oxygen vacancy (V_O) in the vicinity of the β-Ga2O3(-201)/amorphous Al2O3 interface, 3.3 Å into the β-Ga2O3 from interface 1, at a site bonded to 3 Ga / DFT-HSE06 (remark: one site in one model; shallow levels aren't counted) / stable defect charge with Fermi energy at the valence band top of β-Ga2O3 2 e / ground-state charge q at the n-type limit (E_F = CBM) of β-Ga2O3 0.00 e